Formula  System  Theory  Remark  Initial-state chemical shift of the Zn 1s binding energy from its mean in the defect-free film [eV]  Initial-state Zn 1s core-level binding energy shift relative to the same atom in the defect-free structure [eV]
amorphous InGaZnO4  Zn atom (bonded to 4 O; 3.44 Å from the defect) at interstitial H (charge -1; as H on metal; nearest metals Zn at 1.6 Å, Zn at 1.7 Å, Zn at 3.0 Å, Ga at 3.1 Å and Zn at 3.2 Å)  r2SCAN  not checked against measurements; a learned potential made the glass; usually not the lowest form at this charge; without the cell's charged background, about 0.2 eV higher per unit of positive charge; with the core hole its sign may differ  0.32  0.06